(100)-oriented tetragonal Fr2NbSeBr5 surface in No. 107, 11.3 Å thick layer | HSE06 | theoretical energy band gap 2.40 eV